1. zinc-blende aluminium phosphide, Al-site Sn: DFT-r2SCAN (remark: this charge state isn't settled) nearest-neighbour distance d$_{NN}$ of Sn (neighbour: P), charge 0 2.54 Å, off-center displacement of Sn (charge state 0) 0.15 Å